[PET-OMat-S (machine-learned potential)] In2AlGaSe6 (P1): formation energy = -0.62 eV per atom
[PBEsol] Au3Cu2Ge (P4/mmm): formation energy = 0.00 eV per atom
[PET-OMat-S (machine-learned potential)] Be2Zn2TeS3 (Cm): formation energy = -0.67 eV per atom
[HSE06] WTi2Si2C5 (R3m) (remark: doubtful: it includes the strain energy of another functional's geometry): formation energy = 0.01 eV per atom
[PBEsol] PdCo3SiGe3 (Cm): formation energy = -0.31 eV per atom
[TM] Sn2BiSbSe5 (Cm) (remark: doubtful: it includes the strain energy of another functional's geometry): formation energy = -0.35 eV per atom
[PET-OMat-S (machine-learned potential)] CuAg3Hg2Si2S8 (P1): formation energy = -0.35 eV per atom
[rev-vdW-DF2] Au2SbF8 (C2/m), two-dimensional crystal, 1 layer: formation energy = -1.45 eV per atom
[PBEsol] ZrTi3Mn2 (P4/mmm): formation energy = -0.18 eV per atom
[optPBE-vdW] CeAgAs2 (P4/nmm) (remark: doubtful: it includes the strain energy of another functional's geometry): formation energy = -0.75 eV per atom
[vdW-DF3-opt2] PtZn8 (I4/mmm) (remark: doubtful: it includes the strain energy of another functional's geometry): formation energy = -0.13 eV per atom
[PBEsol] Ca2AuGa (Fm-3m): formation energy = -0.58 eV per atom
[WC] WIr3 (Pm-3m) (remark: doubtful: it includes the strain energy of another functional's geometry): formation energy = -0.28 eV per atom
[PET-OMat-S (machine-learned potential)] Ti4Cu2Al3Pt (Amm2): formation energy = -0.45 eV per atom
[SevenNet-0 (machine-learned potential)] Al5PNAsSb2 (Cm): formation energy = -0.36 eV per atom
[r²SCAN] CoNiIn6 (Pmn2_1): formation energy = -0.06 eV per atom
[r²SCAN] Hf2Mn3Ge (P6_3/mmc) (remark: doubtful): formation energy = -0.34 eV per atom
[PET-MAD-S 1.6 (machine-learned potential)] In4NP2As (Cm): formation energy = -0.21 eV per atom
[r²SCAN+D3(BJ)] Bi5SbS3Te6 (Cm), two-dimensional crystal, 1 layer: formation energy = -0.22 eV per atom
[PET-OMat-S (machine-learned potential)] V6Cu3Ag (Amm2): formation energy = 0.08 eV per atom
[r²SCAN] V2IrCo2 (P4/mbm): formation energy = -0.20 eV per atom
[PBEsol] Pb8Se3S3 (C2/m): formation energy = -0.35 eV per atom
[N12] MgRh4Zn3 (R-3m) (remark: doubtful: it includes the strain energy of another functional's geometry): formation energy = -0.42 eV per atom
[PBEsol] TiVCrMn (P4mm): formation energy = -0.16 eV per atom
[PBEsol] Os2Sb2TeS (P-1): formation energy = -0.16 eV per atom
[PET-OMat-S (machine-learned potential)] Zn3HgSSeTe2 (Fmm2): formation energy = -0.46 eV per atom
[r²SCAN+rVV10] Pb2GeBr6 (P-31m), two-dimensional crystal, 1 layer: formation energy = -1.01 eV per atom
[SevenNet-l3i5 (machine-learned potential)] L12 YbTl3: formation energy = -0.28 eV per atom [lab value: formation enthalpy -26.21 kcal/mol (AuCu3 type, 298 K, DTA)]
[r²SCAN+SOC] Na2LiNb3Rh3In3 (Imm2): formation energy = -0.20 eV per atom
[HSE06] Sb4Te3 (R-3m) (remark: doubtful: it includes the strain energy of another functional's geometry): formation energy = -0.08 eV per atom
[r²SCAN] PdNiGeSi (Pmn2_1): formation energy = -0.37 eV per atom
[SevenNet-l3i5 (machine-learned potential)] GaAlCl4 (P21/c): formation energy = -1.34 eV per atom